With transition-state theory on ωB97M-V//r2SCAN+rVV10, we obtain for (ethylcyclopentadienyl)(pyrrolyl)ruthenium adsorbed on a full inhibitor layer of acetylacetone (enol) (bound by Hacac + NH2* → C5H7O2* + NH3; 3.4 per nm²) on NH2/NH-terminated amorphous Si3N4 (4.3 NH2/nm², 4.3 NH/nm²) (1.16 nm² periodic slab, gas held at 10 Pa) (remark: not checked against measurements; one patch of a glass that a learned potential made; the slab has a lower form; with estimated vibrations) a log10 θeq of the intact molecule at 250 °C, neglecting reactions of -6.9.
Calculations on 1,2-ethanedithiol adsorbed on OH-terminated amorphous SiO2 (4.1 OH nm⁻²) (1.45 nm² periodic slab, gas held at 10 Pa) with transition-state theory on rev-vdW-DF2//r2SCAN+rVV10 (remark: not checked against measurements; one patch of a glass that a learned potential made; the slab has a lower form) yield a log10 θeq of the intact molecule at 250 °C, neglecting reactions of -4.7.
With transition-state theory on r2SCAN+rVV10, we obtain for HfCl4 adsorbed on Mo(110) with a (2×1) array of threefold-coordinated O adatoms at a coverage of 0.5 ML (1.12 nm² periodic slab, gas held at 10 Pa) (remark: not checked against measurements) a log10 θeq of the intact molecule at 250 °C, neglecting reactions of 0.0.
Calculations on tetrakis(dimethylamido)hafnium adsorbed on a full inhibitor layer of trimethoxy(propyl)silane (bound by Si(nPr)(OMe)3 + H* → SiC5H13O2* + CH4O; 2.0 per nm²) on OH-terminated amorphous TiO2 (4.1 OH nm⁻²) (1.46 nm² periodic slab, gas held at 10 Pa) with transition-state theory on r2SCAN+rVV10 (remark: not checked against measurements; one patch of a glass that a learned potential made; with estimated vibrations) yield a log10 θeq of the intact molecule at 250 °C, neglecting reactions of -7.5.